First-principles data

## Li2 Se4 Si1 Zn1 (#82), on the lattice of Li2CdSiSe4
HSE06 hybrid DFT results
computed minimum direct energy gap: 3.522 eV

## Mg1 Se3 Zn2 (#36), on the lattice of MgZn2S3
DSH results
computed minimum direct energy gap: 4.284 eV

## Cl6 Cs2 Li1 Sc1 (#164), on the lattice of Cs2LiAlCl6
HSE06 hybrid DFT results
computed minimum direct energy gap: 5.509 eV

## Ga2 Mg1 N4 Si1 (#121), +3% biaxial strain in the (001) plane, other dimensions held
HSE06 hybrid DFT results
computed minimum direct energy gap: 3.802 eV

## K1 O4 Ta1 Tl2 (#8), -1% biaxial strain in the (001) plane
DD-RSH-CAM results
computed minimum direct energy gap: 4.939 eV

## pyrite FeS2, at 5 GPa
DSH results
computed minimum direct energy gap: 2.751 eV

## Cd3ZnSe3Te (Pm), -2.4% biaxial strain in the (010) plane
HSE06 hybrid DFT results
computed minimum direct energy gap: 1.649 eV
energy relative to the unstrained structure: 7.801 meV/atom
direction-averaged in-plane stress σip (positive for tension): -1.754 GPa

## Hf1 Pt1 S8 Sn2 (#12), +3% biaxial strain in the (100) plane, other dimensions held
DD-r²SCANH+SOC results
computed minimum direct energy gap: 1.954 eV

## Fe1 Ru1 Sn1 Zr1 (#216), +2.4% uniaxial strain along [110], other dimensions held
HSE06 hybrid DFT results
computed minimum direct energy gap: 1.157 eV

## Cl6 In2 Pb1 Sr1 (#146), on the lattice of CaIn2PbCl6
DFT (PBEsol) results
computed minimum direct energy gap: 3.035 eV

## Al4 In1 P1 Sb4 (#82)
Hartree-Fock results
computed minimum direct energy gap: 6.964 eV

## Al3 As1 P2 (#115)
HSE12 results
computed minimum direct energy gap: 2.414 eV